We ran SOGGA on the (10-10) surface of Hf2Mn3Ge (P63/mmc) (12.8 Å film) and found that its work function Φ is 4.09 eV.

When TiPdAl (P63/mmc) is calculated with r²SCAN, the unit-cell parameter a is 4.453 angstrom and the lattice parameter c is 5.313 angstrom.